Calculated properties

Sn2SiGeO8 [Pm]; DFT-PBE; volume 11 Å³ per atom